DFT results

HISS gives oxygen vacancy near the a-HfO2/a-InGa3Zn2O8 interface (6.3 Å deep in the a-InGa3Zn2O8 layer measured from interface 2, bonded to 3 Ga and 1 Zn) (remark: one site in one model; shallow levels aren't counted; a nearby site is lower; a lower state of another sort isn't counted; a lower structure may be missing) a stable charge state at the VBM of amorphous InGa3Zn2O8 of 2 e and a stable charge state with the Fermi level at the conduction band minimum of a-InGa3Zn2O8 of 0.00 e.
HISS gives O vacancy with 2 added H atoms near the amorphous Al2O3/amorphous InGa3Zn2O8 interface (distance from interface 1 into the amorphous Al2O3: 5.2 Å) (remark: one site in one model; shallow levels aren't counted; the passivant doesn't stay bonded at the defect) a stable charge state at the VBM of amorphous InGa3Zn2O8 of 4 e and a stable charge state with the Fermi level at the conduction band minimum of a-InGa3Zn2O8 of 2 e.